First-principles data

In-Mn-Rh compound InMn2Rh3 [P4/mmm]; LAK; D(E) averaged from about 0.2 eV below to about 0.2 eV above E_F 0.619 states/eV per atom; spin polarization near the Fermi level 39.29 %; maximum spin magnetic moment on a single atom 3.998 μB
LaRhPdSbAs [P4/nmm]; GGA-PBEsol; D(E) averaged from about 0.2 eV below to about 0.2 eV above E_F 0.441 states/eV per atom
Sr-Ru-Pb compound SrRu2Pb2 [I4/mmm], lattice parameters set to SrRu2Ge2 values; HSE06; D(E) averaged from about 0.2 eV below to about 0.2 eV above E_F 0.319 states/eV per atom
Nb-Ru-Co compound NbRuCo [P63/mmc]; HSE12; D(E) averaged from about 0.2 eV below to about 0.2 eV above E_F 0.360 states/eV per atom; polycrystalline shear modulus in the Voigt-Reuss-Hill approximation 135.7 GPa; Hill-averaged Young's modulus 351.3 GPa; elastic constant C11 507.7 GPa; elastic constant C12 206.5 GPa; elastic constant C13 165.6 GPa
molybdenum indium aluminum carbide (Mo4InAlC2) [P-6m2]; HSE06; D(E) averaged from about 0.2 eV below to about 0.2 eV above E_F 0.410 states/eV per atom
Ti-Cu compound Ti3Cu [Pm-3m], -0.5% isotropic strain within the (110) plane; rSCAN; D(E) averaged from about 0.2 eV below to about 0.2 eV above E_F 1.554 states/eV per atom; average v_F 1.665 10⁵ m/s
InAlB2P4 [P3m1], under biaxial strain of -4.5% in the (0001) plane, other dimensions fixed; HSE06; D(E) averaged from about 0.2 eV below to about 0.2 eV above E_F 0.132 states/eV per atom
Co-Pt-Al compound CoPt2Al4 [C2/m]; r²SCAN; D(E) averaged from about 0.2 eV below to about 0.2 eV above E_F 0.354 states/eV per atom
Ni6SiSb [P4/mmm]; TM; D(E) averaged from about 0.2 eV below to about 0.2 eV above E_F 0.533 states/eV per atom
PtVGeSi [P4mm], on the lattice of PtNiGeSi; r2SCAN+rVV10; D(E) averaged from about 0.2 eV below to about 0.2 eV above E_F 0.644 states/eV per atom; average v_F 3.006 10⁵ m/s
tin zirconium oxide (Sn3ZrO) [Pm-3m]; vdW-DF2; D(E) averaged from about 0.2 eV below to about 0.2 eV above E_F 0.628 states/eV per atom; polycrystalline shear modulus in the Voigt-Reuss-Hill approximation 14.73 GPa; Hill-averaged Young's modulus 40.64 GPa; elastic constant C11 87.18 GPa; elastic constant C12 40.69 GPa; elastic constant C44 10.76 GPa
Ti-Ni-Al compound Ti6NiAl [Pm-3]; LDA; D(E) averaged from about 0.2 eV below to about 0.2 eV above E_F 1.372 states/eV per atom
MnFeGe [Pmmn], at 6 GPa; HSE06; D(E) averaged from about 0.2 eV below to about 0.2 eV above E_F 0.406 states/eV per atom; spin polarization near the Fermi level -24.33 %; maximum spin magnetic moment on a single atom 4.018 μB
hafnium manganese arsenide (Hf6MnAs2) [P-62m]; HSE06; D(E) averaged from about 0.2 eV below to about 0.2 eV above E_F 0.336 states/eV per atom; spin polarization near the Fermi level 24.58 %; maximum spin magnetic moment on a single atom 3.230 μB
calcium titanium oxide (Ca2Ti2O5) [P4/mmm]; r²SCAN; D(E) averaged from about 0.2 eV below to about 0.2 eV above E_F 0.295 states/eV per atom
Sc-Ag-Ni-Ga compound ScAgNiGa [F-43m]; revTPSS; D(E) averaged from about 0.2 eV below to about 0.2 eV above E_F 0.581 states/eV per atom; average v_F 4.450 10⁵ m/s
Ag-In compound Ag2In5 [C2/m]; r²SCAN; D(E) averaged from about 0.2 eV below to about 0.2 eV above E_F 0.391 states/eV per atom
Ca-Al-Sn compound Ca5Al4Sn [P4/mmm]; HSE06; D(E) averaged from about 0.2 eV below to about 0.2 eV above E_F 0.358 states/eV per atom
AlB4Sb3As2 [R3m], under uniaxial strain of +2.25% in the [11-20] direction, other dimensions fixed; GGA-PBEsol; D(E) averaged from about 0.2 eV below to about 0.2 eV above E_F 0.265 states/eV per atom; energy relative to the unstrained structure 4.179 meV/atom; uniaxial tensile stress (negative in compression) 3.658 GPa
TaCoRu [P63/mmc]; GGA-PBEsol; D(E) averaged from about 0.2 eV below to about 0.2 eV above E_F 0.666 states/eV per atom; polycrystalline shear modulus in the Voigt-Reuss-Hill approximation 113.1 GPa; Hill-averaged Young's modulus 299.4 GPa; VRH Poisson's ratio 0.324; longitudinal acoustic velocity (polycrystalline average) 5.558 km s⁻¹; polycrystalline transverse sound velocity 2.838 km s⁻¹
Y3CuO [P4/mbm]; LAK; D(E) averaged from about 0.2 eV below to about 0.2 eV above E_F 0.698 states/eV per atom
Ti-Ni-Pt compound TiNi2Pt [P4/mmm], +1.5% isotropic strain within the (001) plane; N12 (remark: doubtful: the average over energy may be far from the value at the Fermi level itself, and can even change the other way); D(E) averaged from about 0.2 eV below to about 0.2 eV above E_F 0.645 states/eV per atom
Fe-Pt-Ga compound FePt2Ga [P4/mmm]; HSE06; D(E) averaged from about 0.2 eV below to about 0.2 eV above E_F 0.257 states/eV per atom; spin polarization near the Fermi level -31.19 %; maximum spin magnetic moment on a single atom 3.502 μB
CuIr7 [Fm-3m], -1% biaxial strain in the (001) plane; HSE06; D(E) averaged from about 0.2 eV below to about 0.2 eV above E_F 0.694 states/eV per atom; energy relative to the unstrained structure 5.502 meV/atom; mean in-plane normal stress in the tension-positive convention -6.337 GPa
V-Mo-Ru compound V4Mo3Ru2 [P-3m1], P = 2 GPa; M06-SX; D(E) averaged from about 0.2 eV below to about 0.2 eV above E_F 0.347 states/eV per atom
Pt-Al compound Pt2Al3 [P-3m1], under uniaxial strain of +2% in the [11-20] direction, other dimensions fixed; HSE06; D(E) averaged from about 0.2 eV below to about 0.2 eV above E_F 0.153 states/eV per atom
Au2PSe [R-3m]; GGA-PBEsol; D(E) averaged from about 0.2 eV below to about 0.2 eV above E_F 0.466 states/eV per atom; average v_F 8.105 10⁵ m/s
DyNiAl2 [Cmcm]; HSE06; D(E) averaged from about 0.2 eV below to about 0.2 eV above E_F 0.369 states/eV per atom; spin polarization near the Fermi level -27.02 %; maximum spin magnetic moment on a single atom 5.081 μB
Ti2SSeTe2 [R3m]; LDA; D(E) averaged from about 0.2 eV below to about 0.2 eV above E_F 0.616 states/eV per atom
PdPtSi2 [Pmc21]; vdW-DF-C09; D(E) averaged from about 0.2 eV below to about 0.2 eV above E_F 0.245 states/eV per atom
Ca2LaPt2PdGa3 [Amm2], P = 3 GPa; rVV10; D(E) averaged from about 0.2 eV below to about 0.2 eV above E_F 0.543 states/eV per atom
LaZrN2 [P4/mmm]; r2SCAN+rVV10; D(E) averaged from about 0.2 eV below to about 0.2 eV above E_F 0.273 states/eV per atom; average v_F 7.589 10⁵ m/s